{"compound": "Si vacancy near the SiO2/4H-SiC(0001) and (000-1) interfaces", "system": "3.2 Å inside 4H-SiC from interface 1, where its Si face (0001) meets SiO2, site bonded to 4 C", "method": "HISS", "remark": "one site in one model; the same calculation in HSE06 missed its lab check", "-1/-2 CTL referenced to the 4H-SiC VBM [eV]": 2.62, "-2/-3 CTL referenced to the 4H-SiC VBM [eV]": 3.11}